Simulation summary

At the r²SCAN level, Au4Sn3 (I-43d) shows a mean atoms-in-molecules (AIM) charge on Au of -0.58 e and a mean atoms-in-molecules (AIM) charge on Sn of 0.77 e.

At the r²SCAN level, AgNiMg<sub>5</sub> (P4/mmm) shows a mean atoms-in-molecules (AIM) charge on Mg of 1.39 e, a mean atoms-in-molecules (AIM) charge on Ni of -4.13 e and a mean atoms-in-molecules (AIM) charge on Ag of -2.84 e.

According to r2SCAN+rVV10, RbPaOSe2 (P21/m) has a mean atoms-in-molecules (AIM) charge on Rb of 0.85 e, a mean atoms-in-molecules (AIM) charge on Pa of 2.43 e, a mean atoms-in-molecules (AIM) charge on O of -1.11 e and a mean atoms-in-molecules (AIM) charge on Se of -1.08 e.

At the r2SCAN+rVV10 level, CsPbScTe3 (P21/m) shows a mean atoms-in-molecules (AIM) charge on Cs of 0.77 e, a mean atoms-in-molecules (AIM) charge on Pb of 0.46 e, a mean atoms-in-molecules (AIM) charge on Sc of 1.71 e and a mean atoms-in-molecules (AIM) charge on Te of -0.98 e.

At the r²SCAN level, Zn<sub>16</sub>PdSc<sub>2</sub> (R3m) shows a mean atoms-in-molecules (AIM) charge on Sc of 1.54 e, a mean atoms-in-molecules (AIM) charge on Pd of -0.75 e and a mean atoms-in-molecules (AIM) charge on Zn of -0.15 e.

According to r²SCAN, In<sub>2</sub>MnIO<sub>8</sub> (Cmmm) has a mean atoms-in-molecules (AIM) charge on Mn of 1.86 e, a mean atoms-in-molecules (AIM) charge on In of 2.05 e, a mean atoms-in-molecules (AIM) charge on I of 3.67 e and a mean atoms-in-molecules (AIM) charge on O of -1.20 e.

At the r²SCAN level, PdIrHfMg (F-43m) shows a mean atoms-in-molecules (AIM) charge on Mg of 1.60 e, a mean atoms-in-molecules (AIM) charge on Hf of 1.76 e, a mean atoms-in-molecules (AIM) charge on Ir of -2.16 e and a mean atoms-in-molecules (AIM) charge on Pd of -1.21 e.

At the r²SCAN level, Mo<sub>2</sub>Nb<sub>5</sub>Ti<sub>5</sub> (C2/m) shows a mean atoms-in-molecules (AIM) charge on Ti of 0.86 e, a mean atoms-in-molecules (AIM) charge on Nb of -0.49 e and a mean atoms-in-molecules (AIM) charge on Mo of -0.91 e.

According to r²SCAN, MnNa<sub>4</sub>Ge<sub>2</sub>Se<sub>6</sub> (C2) has a mean atoms-in-molecules (AIM) charge on Na of 0.86 e, a mean atoms-in-molecules (AIM) charge on Mn of 1.21 e, a mean atoms-in-molecules (AIM) charge on Ge of 0.81 e and a mean atoms-in-molecules (AIM) charge on Se of -1.04 e.

At the r²SCAN level, Pt<sub>3</sub>PdCa<sub>2</sub>As<sub>4</sub> (P-4m2) shows a mean atoms-in-molecules (AIM) charge on Ca of 1.47 e, a mean atoms-in-molecules (AIM) charge on Pd of -0.29 e, a mean atoms-in-molecules (AIM) charge on Pt of -0.78 e and a mean atoms-in-molecules (AIM) charge on As of -0.08 e.

According to r2SCAN+rVV10, Zr<sub>2</sub>MnTl<sub>2</sub>Te<sub>6</sub> (C2/m) has a mean atoms-in-molecules (AIM) charge on Tl of 0.50 e, a mean atoms-in-molecules (AIM) charge on Mn of 1.02 e, a mean atoms-in-molecules (AIM) charge on Zr of 1.81 e and a mean atoms-in-molecules (AIM) charge on Te of -0.94 e.

According to r²SCAN, AgInGa2 (C2/m) has a mean atoms-in-molecules (AIM) charge on Ag of -0.33 e, a mean atoms-in-molecules (AIM) charge on In of 0.18 e and a mean atoms-in-molecules (AIM) charge on Ga of 0.07 e.

According to r²SCAN, SnCo<sub>2</sub>Y<sub>2</sub>GeC (Cm) has a mean atoms-in-molecules (AIM) charge on Y of 1.71 e, a mean atoms-in-molecules (AIM) charge on Co of -0.18 e, a mean atoms-in-molecules (AIM) charge on Sn of -0.76 e, a mean atoms-in-molecules (AIM) charge on Ge of -0.90 e and a mean atoms-in-molecules (AIM) charge on C of -1.39 e.

At the r²SCAN level, Sc3Ru2Ge (P4/mmm) shows a mean atoms-in-molecules (AIM) charge on Sc of 1.49 e, a mean atoms-in-molecules (AIM) charge on Ru of -1.58 e and a mean atoms-in-molecules (AIM) charge on Ge of -1.30 e.

At the r²SCAN level, Zn<sub>2</sub>IrNi (P4/mmm) shows a mean atoms-in-molecules (AIM) charge on Ni of -0.06 e, a mean atoms-in-molecules (AIM) charge on Ir of -0.85 e and a mean atoms-in-molecules (AIM) charge on Zn of 0.45 e.

According to r²SCAN, Y3SbS6 (Cmc21) has a mean atoms-in-molecules (AIM) charge on Y of 2.05 e, a mean atoms-in-molecules (AIM) charge on Sb of 1.25 e and a mean atoms-in-molecules (AIM) charge on S of -1.23 e.

At the r2SCAN+U level, MoCaF<sub>6</sub> (R-3) shows a mean atoms-in-molecules (AIM) charge on Ca of 1.72 e, a mean atoms-in-molecules (AIM) charge on Mo of 2.67 e and a mean atoms-in-molecules (AIM) charge on F of -0.73 e.

At the r2SCAN+U level, CoCuSrF<sub>6</sub> (C2) shows a mean atoms-in-molecules (AIM) charge on Sr of 1.75 e, a mean atoms-in-molecules (AIM) charge on Cu of 1.41 e, a mean atoms-in-molecules (AIM) charge on Co of 1.54 e and a mean atoms-in-molecules (AIM) charge on F of -0.78 e.

At the r2SCAN+rVV10 level, Sn<sub>2</sub>InCs<sub>2</sub>Br<sub>7</sub> (I4/mmm) shows a mean atoms-in-molecules (AIM) charge on Cs of 0.87 e, a mean atoms-in-molecules (AIM) charge on In of 0.83 e, a mean atoms-in-molecules (AIM) charge on Sn of 1.17 e and a mean atoms-in-molecules (AIM) charge on Br of -0.70 e.

At the r²SCAN level, ScNi2Zn3 (P6/mmm) shows a mean atoms-in-molecules (AIM) charge on Sc of 1.61 e, a mean atoms-in-molecules (AIM) charge on Ni of -0.61 e and a mean atoms-in-molecules (AIM) charge on Zn of -0.13 e.

At the r²SCAN level, AgOHF (P2<sub>1</sub>2<sub>1</sub>2<sub>1</sub>) shows a mean atoms-in-molecules (AIM) charge on Ag of 1.12 e, a mean atoms-in-molecules (AIM) charge on O of -1.04 e, a mean atoms-in-molecules (AIM) charge on H of 0.65 e and a mean atoms-in-molecules (AIM) charge on F of -0.73 e.

According to r2SCAN+rVV10, BiCu<sub>3</sub> (P-3m1) has a mean atoms-in-molecules (AIM) charge on Cu of -0.05 e and a mean atoms-in-molecules (AIM) charge on Bi of 0.16 e.

According to r²SCAN, UK<sub>3</sub>O<sub>2</sub>F<sub>5</sub> (I4<sub>1</sub>/a) has a mean atoms-in-molecules (AIM) charge on K of 0.90 e, a mean atoms-in-molecules (AIM) charge on U of 3.18 e, a mean atoms-in-molecules (AIM) charge on O of -0.99 e and a mean atoms-in-molecules (AIM) charge on F of -0.78 e.

According to r²SCAN, Sr4TiRuO8 (Cmmm) has a mean atoms-in-molecules (AIM) charge on Sr of 1.60 e, a mean atoms-in-molecules (AIM) charge on Ti of 2.29 e, a mean atoms-in-molecules (AIM) charge on Ru of 1.84 e and a mean atoms-in-molecules (AIM) charge on O of -1.32 e.

At the r²SCAN level, InTi (Pmma) shows a mean atoms-in-molecules (AIM) charge on Ti of 0.79 e and a mean atoms-in-molecules (AIM) charge on In of -0.79 e.

According to r2SCAN+rVV10, antiperovskite InLa<sub>3</sub>N has a mean atoms-in-molecules (AIM) charge on La of 1.26 e, a mean atoms-in-molecules (AIM) charge on In of -1.93 e and a mean atoms-in-molecules (AIM) charge on N of -1.86 e.

At the r²SCAN level, EuCe<sub>2</sub>S<sub>2</sub>F<sub>4</sub> (I4/mmm) shows a mean atoms-in-molecules (AIM) charge on Ce of 2.02 e, a mean atoms-in-molecules (AIM) charge on Eu of 1.83 e, a mean atoms-in-molecules (AIM) charge on S of -1.26 e and a mean atoms-in-molecules (AIM) charge on F of -0.84 e.

At the r²SCAN level, PdHf<sub>2</sub>Si<sub>2</sub> (P4/mbm) shows a mean atoms-in-molecules (AIM) charge on Hf of 1.52 e, a mean atoms-in-molecules (AIM) charge on Pd of -1.13 e and a mean atoms-in-molecules (AIM) charge on Si of -0.95 e.

According to r²SCAN, Ga<sub>12</sub>CoY<sub>4</sub> (Im-3m) has a mean atoms-in-molecules (AIM) charge on Y of 1.53 e, a mean atoms-in-molecules (AIM) charge on Co of -0.47 e and a mean atoms-in-molecules (AIM) charge on Ga of -0.47 e.

According to r2SCAN+rVV10, Hg<sub>2</sub>TlRbCl<sub>8</sub> (P-1) has a mean atoms-in-molecules (AIM) charge on Rb of 0.88 e, a mean atoms-in-molecules (AIM) charge on Tl of 1.38 e, a mean atoms-in-molecules (AIM) charge on Hg of 0.91 e and a mean atoms-in-molecules (AIM) charge on Cl of -0.51 e.

At the r2SCAN+rVV10 level, C16H11BrO2 (P-1) shows a mean atoms-in-molecules (AIM) charge on C of 0.11 e, a mean atoms-in-molecules (AIM) charge on H of 0.07 e, a mean atoms-in-molecules (AIM) charge on O of -1.20 e and a mean atoms-in-molecules (AIM) charge on Br of -0.10 e.

At the r²SCAN level, Ga<sub>5</sub>RhSc<sub>3</sub> (P-62m) shows a mean atoms-in-molecules (AIM) charge on Sc of 1.53 e, a mean atoms-in-molecules (AIM) charge on Rh of -1.40 e and a mean atoms-in-molecules (AIM) charge on Ga of -0.64 e.